First-principles data

[r2SCAN meta-GGA] diffusion of the Al vacancy along the coincidence interface of RhAl(110) with O-terminated α-quartz SiO2(0001), matched at 10:6 surface cells, rotated by 0°, SiO2 strained by 0.9% and -1.1% (remark: this method missed its lab check; an idealized interface; metastable, as the host can rebuild around the defect): migration barrier (along [001]) = 1.62 eV, migration barrier (along [1-10]) = 2.17 eV, migration barrier in the easiest direction minus the bulk's = -0.60 eV, migration barrier in the easiest direction minus the bulk's, plus the segregation energy = 0.56 eV
[HSE06 hybrid DFT] alpha-germanium, Al diffusing interstitially, path: the lowest for long-range travel, charge +1: migration barrier = 1.11 eV
[r2SCAN meta-GGA] zincblende indium(III) phosphide (No. 216), diffusion of the N_P-v_P complex, path: the lowest for long-range travel, charge +1: migration barrier = 2.53 eV
[r2SCAN meta-GGA] Rh (Fm-3m), Au migration by the vacancy mechanism, path: the lowest for long-range travel, on Rh's site, paired with a vacancy of Rh: migration barrier = 1.91 eV
[RPBE] isolated Ru adatom on an (10-11)-oriented hcp Ru surface, unreconstructed surface, lowest-energy termination (remark: the same calculation in r2SCAN missed its lab check): migration barrier (along [010]) = 0.98 eV, activation energy of diffusion, formation plus migration (along [010]) = 1.69 eV, migration barrier (across [010]) = 0.98 eV, activation energy of diffusion, formation plus migration (across [010]) = 1.69 eV
[optB86b-vdW on r2SCAN geometries] trigonal tantalum hemicarbide (No. 164), Cu diffusion by exchange with a vacancy, substituting for Ta, as a complex with a vacant Ta site (remark: not checked against measurements; activation energies built on it missed their lab check): migration barrier (within the (001) plane) = 3.02 eV, upper bound on the migration barrier (in all three dimensions) = 3.30 eV, top of the highest hop in which the guest moves (above the lowest guest-vacancy pair) = 3.00 eV
[r2SCAN meta-GGA] orthorhombic molybdenum mononitride (No. 62), Al diffusion by exchange with a vacancy, on the Mo site, paired with a V_Mo, axes b < c < a (remark: not checked against measurements; the perfect host can distort, which makes this less sure; a structure wasn't relaxed in its final electronic state; activation energies built on it missed their lab check): migration barrier (along [010]) = 2.77 eV, upper bound on the migration barrier (within the (100) plane) = 2.88 eV, upper bound on the migration barrier (in all three dimensions) = 3.39 eV, top of the highest hop in which the guest moves (above the lowest guest-vacancy pair) = 1.57 eV
[HSE06 on r2SCAN geometries] tetragonal Ti2CN (No. 141), Ti vacancy diffusion, ordered alloy, self-diffusion of a constituent element (remark: not checked against measurements; a hybrid on so coarse a k-mesh is unreliable in a metal; activation energies built on it missed their lab check): migration barrier (in all three dimensions) = 4.58 eV
[r2SCAN meta-GGA] cubic tantalum monocarbide (No. 225), Ag diffusing interstitially (remark: not checked against measurements): migration barrier (in all three dimensions) = 2.62 eV, solution energy at the highest saddle (against bulk Ag) = 13.39 eV, energy of the true interstitial above the lowest form, where it takes a host atom's site = 0.72 eV, migration barrier as a true interstitial, never resting on a host atom's site = 1.90 eV
[DFT (PBEsol)] cubic ruthenium aluminide (No. 221), Ru self-interstitial (remark: the same calculation in r2SCAN missed its lab check on diffusion in compounds; uses lower magnetic states in which it wasn't relaxed): migration barrier = 0.11 eV, activation energy of diffusion, formation plus migration (stoichiometric crystal at 300 °C) = 5.60 eV
[r2SCAN meta-GGA] Al3Ti (I4/mmm), Al-Ti divacancy, D022 structure (remark: this method missed its lab check on diffusion in compounds; uses lower magnetic states in which it wasn't relaxed): migration barrier (in the basal plane) = 1.43 eV, activation energy of diffusion, formation plus migration (in the basal plane, stoichiometric crystal at 300 °C) = 4.88 eV
[r2SCAN meta-GGA] Nb adatom on Al/Nb-terminated D022 Al3Nb(112), ideal bulk-truncated surface (remark: this method missed its lab check on pure metals' adatoms; its lowest form is Nb on Al's site plus Al adatom; a lower path may exist; uses lower magnetic states in which it wasn't relaxed): migration barrier (along [11-1]) = 1.36 eV, activation energy of diffusion, formation plus migration (along [11-1], stoichiometric crystal at 300 °C) = 3.69 eV, migration barrier counted from the lowest metastable state on its path (along [11-1]) = 0.54 eV, migration barrier (across [11-1]) = 1.43 eV, activation energy of diffusion, formation plus migration (across [11-1], stoichiometric crystal at 300 °C) = 3.76 eV, migration barrier counted from the lowest metastable state on its path (across [11-1]) = 0.49 eV
[PBEsol on r2SCAN geometries] cubic hafnium mononitride (No. 225), Mn diffusion by exchange with a vacancy, substituting for N, as a complex with a vacant N site (remark: not checked against measurements; activation energies built on it missed their lab check): migration barrier (in all three dimensions) = 2.42 eV, top of the highest hop in which the guest moves (above the lowest guest-vacancy pair) = 1.64 eV
[r2SCAN meta-GGA] 4H-silicon carbide, Zn diffusing interstitially, path: the lowest for long-range travel within one plane, charge 0 (remark: not checked against measurements): migration barrier = 0.87 eV
[r2SCAN+rVV10] diffusion of the Si vacancy in bulk C54 TiSi2 (remark: the same calculation in r2SCAN missed its lab check): migration barrier = 0.41 eV
[PBEsol on r2SCAN geometries] orthorhombic nickel monosilicide (No. 62), Cu diffusion by exchange with a vacancy, at a Ni lattice site with a paired Ni vacancy, cell axes ordered b < a < c (remark: not checked against measurements; activation energies built on it missed their lab check): migration barrier (along [010]) = 2.52 eV, upper bound on the migration barrier (in all three dimensions) = 2.60 eV, top of the highest hop in which the guest moves (above the lowest guest-vacancy pair) = 2.52 eV